r²SCAN predicts that F on O's site next to interstitial H in MgO [Fm-3m] (in its lowest form at each charge) (remark: the pair may not be bound; not checked against measurements) has a lowest principal value of the elastic dipole (positive if it expands the crystal) (charge +2, Fermi level at the valence band top) of 5.2 eV, a middle principal value of the elastic dipole (positive if it expands the crystal) (charge +2, Fermi level at the valence band top) of 10.5 eV and a highest principal value of the elastic dipole (positive if it expands the crystal) (charge +2, Fermi level at the valence band top) of 10.7 eV.